Within HSE06 on r2SCAN geometries, an In atom (neighbours O at 2.12, 2.16, 2.18, 2.22 and 2.33 Å; nearest metal Ga at 2.97 Å; 5.89 Å from the defect) at an O vacancy (charge +1; the missing O was bonded to 1 Ga and 2 Zn; nearest metals Ga at 1.8 Å, Zn at 1.9 Å, Zn at 2.2 Å, Zn at 3.2 Å and Zn at 3.5 Å) in low-density non-crystalline InGaZnO4 (mass density 5.53 g/cm³) (remark: a learned potential made the glass; this form is never the stable one in HSE06) is found to have a s-orbital spin population in the atom's PAW sphere of 0.027 electrons, an atomic p spin population (PAW sphere) of 0.024 electrons and a spin-up minus spin-down d occupation in the atom's PAW sphere of 0.014 electrons.
A Zn atom (neighbours O at 2.00, 2.01 and 2.03 Å; nearest metal Zn at 2.83 Å; 2.19 Å from the defect) at an O vacancy holding one H (charge 0; as H on metal; the missing O was bonded to 1 Ga and 3 Zn; nearest metals Zn at 1.8 Å, Ga at 1.9 Å, Zn at 2.2 Å, Zn at 2.7 Å and Zn at 3.5 Å) in amorphous multicomponent oxide with In, Ga and Zn cations in a mole ratio of 1:3:6 was studied in r²SCAN (remark: a learned potential made the glass; it may ionize in a larger cell; this form is never the stable one in HSE06), where its s-orbital spin population in the atom's PAW sphere equals 0.030 electrons, its atomic p spin population (PAW sphere) equals 0.020 electrons and its spin-up minus spin-down d occupation in the atom's PAW sphere equals 0.007 electrons.